Calculated properties

Compound; Space group; Theory; Result
CsZnPuSe3; No. 63; r²SCAN+rVV10 shifted to the HSE06 gap; "RI at 589 nm (along a) 2.48; n (E ∥ b, λ = 589 nm) 2.20; refractive index n in the crystallographic c direction at λ = 589 nm 2.40"
Ag2CuCoF6; No. 14; r²SCAN+U; "m_e*[010] 2.6 m0; electron effective mass along a direction 14° from [10−1] 2.8 m0; electron effective mass along a direction 20° from [101] 5.3 m0"
Ba3Pd4Zn2; No. 12; DFT (r2SCAN); "average QTAIM atomic volume of Ba 28.4 Å3; average QTAIM atomic volume of Pd 25.5 Å3; average QTAIM atomic volume of Zn 19.8 Å3"
La8RhAg2; No. 12; DFT (r2SCAN); "average partial charge on lanthanum by Bader partitioning 0.69 e; average partial charge on rhodium by Bader partitioning -2.04 e; average partial charge on silver by Bader partitioning -1.73 e"
Rh2ZrIn; No. 225; DFT (r2SCAN); "plasma energy ħω_p 4.38 eV; root-mean-square Fermi velocity 4.21 ×10⁵ m/s; bulk resistivity × electron mean free path 11.6 ×10⁻¹⁶ Ω m²; transport spin polarization 23 %"
La2ScRh4Ga3; No. 115; DFT (r2SCAN); "imaginary part of the dielectric constant due to interband transitions at 3 eV 16; imaginary part of the dielectric constant due to interband transitions at 5 eV 7.5"
Tl2Cd3F8; No. 12; DFT (r2SCAN); average electron effective mass 0.59 m0
Sr3Sc2In9; Immm; DFT (r2SCAN); V/N 27.6 Å³ per atom
Cm2GeBr2; No. 164; r²SCAN+rVV10; "energy above the convex hull 0.0 meV/atom; cohesion energy 4.57 eV per atom; crystal density 7.95 g/cm3; total moment μ_tot 0.00 μB per formula unit; formation enthalpy with spin-orbit coupling -1.487 eV per atom"
C12H9N2O5PV; P21/m; r²SCAN+rVV10; V/N 9.8 Å³ per atom
FeGe2O4; Imma; r²SCAN+U; "DOS effective mass m_d* of the conduction band 1.1 m0; conduction-band effective DOS at 300 K 3.1e+19 per cm³; gap to the next-higher conduction band in the same spin channel 0.34 eV; hole effective mass m_h* 2.0 m0; DOS effective mass m*_DOS (holes) 4.1 m0; effective valence band density of states (300 K) 2.1e+20 per cm³"
CuMn3O8; R-3m; hybrid DFT (HSE06); "magnitude of the largest Mn magnetic moment within atomic spheres 2.64 μ_B; magnitude of the largest Cu magnetic moment within atomic spheres 0.52 μ_B; magnitude of the largest O magnetic moment within atomic spheres 0.25 μ_B"
YSc2Cu4Ge2Si2; Immm; DFT (r2SCAN); "plasma energy ħω_p 3.12 eV; root-mean-square Fermi velocity 5.64 ×10⁵ m/s; bulk resistivity × electron mean free path 30.3 ×10⁻¹⁶ Ω m²; minimum plasma energy ħω_p 2.40 eV; ω_p,max 3.60 eV; resistivity–mean free path product along the best axis 25.1 ×10⁻¹⁶ Ω m²"
Sr2RhTaO6; No. 225; hybrid DFT (HSE06); "calculated smallest direct gap 3.31 eV; calculated band gap with SOC 3.26 eV; calculated minimum direct band gap with spin-orbit coupling 3.26 eV"
Nb2PdTe4; C2/m; DFT (r2SCAN); V/N 24.1 Å³ per atom
TbNiIn2; No. 63; DFT (r2SCAN); "stiffness matrix element C44 55.0 GPa; stiffness matrix element C55 82.1 GPa; stiffness matrix element C66 36.8 GPa"